{"compound": "monoclinic BaFeCuAs2", "space_group": "No. 14", "method": "r2SCAN meta-GGA", "E_form [eV atom⁻¹]": -0.7}